{"compound": "h-boron nitride", "system": "N–H complex (N_B–H_i), at the measured lattice, charge -2, spin 1/2, about C1 symmetry, nucleus: N with 3 B at 1.43 to 1.47 Å, 3.06 Å from the atom with the most spin", "method": "r²SCAN on HSE06 geometries", "remark": "in a test radical the isotropic part was over 25% off the all-electron value", "a_iso(¹⁴N) [MHz]": 5.61, "¹⁴N anisotropic hyperfine constant b (A∥ = a + 2b) [MHz]": 0.90}
{"compound": "w-aluminium nitride", "system": "Sc–Ti complex (Sc_Al–Ti_Al), charge 0, spin 1/2, about Cs symmetry, nucleus: N with 2 Al at 1.85 Å, 1 Sc at 2.03 Å and 1 Ti at 2.03 Å, 2.03 Å from the atom with the most spin", "method": "HSE", "a_iso(¹⁴N) [MHz]": -3.16, "¹⁴N anisotropic hyperfine constant b (A∥ = a + 2b) [MHz]": 1.50, "e²Qq/h (¹⁴N) [MHz]": -1.08, "asymmetry parameter of the electric-field-gradient (EFG) tensor": 0.47, "atomic spin population (Voronoi partitioning) [electrons]": 0.032, "s-orbital spin population in the atom's PAW sphere [electrons]": -0.001}
{"compound": "wurtzite gallium mononitride", "space_group": "P6_3mc", "system": "Mo dopant on a Ga site (Mo_Ga), charge +2, spin 1/2, about Cs symmetry, nucleus: N with 1 Mo at 1.91 Å and 3 Ga at 2.01 to 2.05 Å, 1.91 Å from the atom with the most spin, mean of 2 alike", "method": "DD-PBE0 on HSE06 geometries", "a_iso(¹⁴N) [MHz]": -2.48, "¹⁴N anisotropic hyperfine constant b (A∥ = a + 2b) [MHz]": 2.11, "e²Qq/h (¹⁴N) [MHz]": 0.69, "atomic spin population (Voronoi partitioning) [electrons]": 0.033}